Simulation summary

PBEsol run on EuPd5 intermetallic (space group P6/mmm, #191), (0001)-plane biaxial strain: -0.5% finished: out-of-plane strain ε_⊥ for the (0001) orientation = 0.408 %
HSE06 run on Ga6InP6Sb (space group R3m) finished: calculated electronic band gap = 0.57 eV
vdW-DF-C09 run on AgNiB2Cl8 (space group P-3m1, #164) (remark: doubtful: it includes the strain energy of another functional's geometry) finished: formation energy from the elements = -0.73 eV per atom
PBEsol run on Ba2MnSe4 (barium manganese selenide) (space group Fmmm, #69) (remark: not the ground state) finished: magnetic moment = 0.00 μB per atom
r2SCAN run on Ni2Cu3 (space group Immm) finished: magnetic moment = 0.18 μB per atom
PBEsol run on Mn2Co5Si (manganese cobalt silicide) (space group Pbam, #55) (remark: doubtful: it relaxed to a cell whose proportions differ from the given one's by over 8%) finished: formation energy from the elements = -0.20 eV per atom
TM run on NiAs-type IrSb finished: formation energy from the elements = -0.23 eV per atom
OFR2 run on Zr2TaTe6 (zirconium tantalum telluride) (space group C2/m, #12), applied [100]–[010] shear of +1.5% finished: electronic DOS in a window of about ±0.2 eV centered on the Fermi energy = 0.465 states/eV per atom
HSE06 run on Cu8SnGe (space group P422), -0.5% uniaxial strain along [110] finished: cell volume per atom = 14.5 Å³/atom
LAK run on Ta2PdNiSi4 (tantalum palladium nickel silicide) (space group Pm, #6) finished: electronic DOS in a window of about ±0.2 eV centered on the Fermi energy = 0.360 states/eV per atom
LDA run on Zr3IrPdIn3 intermetallic (space group P-6, #174) finished: electronic DOS in a window of about ±0.2 eV centered on the Fermi energy = 0.463 states/eV per atom
PBEsol run on InMnAu2 intermetallic (space group Fm-3m, #225) finished: magnetic moment = 0.99 μB per atom
vdW-DF run on LaAg3O4 (space group Pm-3n) finished: cell volume per atom = 15.4 Å³/atom
r2SCAN run on Ta2Co intermetallic (space group I4/mcm, #140), (110)-plane biaxial strain: -1% (remark: doubtful: the average over energy may be far from the value at the Fermi level itself, and can even change the other way) finished: electronic DOS in a window of about ±0.2 eV centered on the Fermi energy = 0.809 states/eV per atom
SOGGA run on Nb5Mo3 intermetallic (space group P4/mmm, #123) finished: electronic DOS in a window of about ±0.2 eV centered on the Fermi energy = 0.777 states/eV per atom
r2SCAN run on Hf2AuAl intermetallic (space group I4/mmm, #139) finished: density = 12.95 g/cm³, mean nearest-neighbour distance = 2.964 Å, unit-cell parameter a = 4.242 Å, lattice parameter c = 8.280 Å, Hf-site bond length averaged over the 12 nearest neighbours = 2.976 Å
r2SCAN run on zinc sulfide (space group P3m1, #156), biaxially strained by -2.4% in the (11-20) plane, cell otherwise fixed finished: electron band mass = 0.20 m_0 [experiment: unstrained ZnS (phase not stated): electron mass = 0.28 m_e (300 K)]
HSE06 run on TiWO5 (space group Cm) finished: calculated electronic band gap = 2.22 eV
r2SCAN run on Sc3As2Se (space group P-3m1) finished: electronic DOS in a window of about ±0.2 eV centered on the Fermi energy = 0.283 states/eV per atom, VRH shear modulus G = 60.41 GPa, isotropic Young's modulus in the Voigt–Reuss–Hill (VRH) scheme = 147.7 GPa, second-order elastic constant C11 = 166.4 GPa, second-order elastic constant C12 = 46.04 GPa, second-order elastic constant C13 = 55.44 GPa
PET-MAD-S 1.6+D3(BJ) (machine-learned potential) run on In3CuP2Te2 (space group P-4m2, #115) finished: cell volume per atom = 27.4 Å³/atom
PBEsol run on Sr2Zn3Al5 intermetallic (space group P-4m2, #115) finished: cell volume per atom = 20.6 Å³/atom
MS0 run on V4GaGe (vanadium gallium germanide) (space group P4/mmm, #123) finished: electronic DOS in a window of about ±0.2 eV centered on the Fermi energy = 0.698 states/eV per atom
MS-B86bl run on HfCoSi (hafnium cobalt silicide) (space group Pnma, #62), (001)-plane biaxial strain: -2.4% finished: electronic DOS in a window of about ±0.4 eV centered on the Fermi energy = 0.655 states/eV per atom
r2SCAN run on Al3Ga4Sb2As5 (space group R3m, #160) finished: density = 4.714 g/cm³, mean nearest-neighbour distance = 2.490 Å, unit-cell parameter a = 4.110 Å, lattice parameter c = 70.64 Å, Sb-site bond length averaged over the 4 nearest neighbours = 2.603 Å